crystal & case & theory & remark & core-level Ru 3d5/2 binding energy (from the Fermi level, calibrated to one measured line) [eV] & core-level Ru 3d5/2 binding-energy shift (relative to the substrate's own line) [eV] \\
\hline
uncovered (0001) face of ruthenium & surface Ru atom (bonded to 9 Ru, and to N of the adsorbate; 0.1 Å above the adsorbate-free surface's top heavy atom; one of 2 alike) beside intact adsorbed Sn(NMe2)4, θ = 0.99 nm⁻² & PBEsol ΔSCF on r2SCAN+rVV10 geometries & its lab check passed, but had no case like this; partly dissociated, with a bond stretched by over 18%; at best metastable, as a reacted form is lower & 279.88 & -0.11 \\